PBEsol+U+D3(BJ)-ATM gives W substituting for U in LiCaUF8 in I-4 (1 in 4) a net spin magnetisation per cell of 4 μB and a highest spin magnetic moment among all atomic sites of 1.052 μB. DFT (r2SCAN) predicts that Cl_O (10-fold site) in rhombohedral O4SrU (substituted fraction x = 1/16) has a net spin magnetisation per cell of 0.999 μB and a highest spin magnetic moment among all atomic sites of 0.394 μB. r²SCAN+D4 gives V_As^{0} in As2Na2Th in P-3m1, trigonal (45-atom simulation cell) (remark: doubtful) a net spin magnetisation per cell of 0.072 μB and a highest spin magnetic moment among all atomic sites of 0.004 μB. DFT (r2SCAN) gives V_Te^{0} in O3Te in P6_322, hexagonal (48-atom simulation cell) a net spin magnetisation per cell of 6 μB and a highest spin magnetic moment among all atomic sites of 0.814 μB.